DFT results

According to GGA-PBE, a sheet of LaOBiS<sub>2</sub> has a computed band gap of 0.92 eV.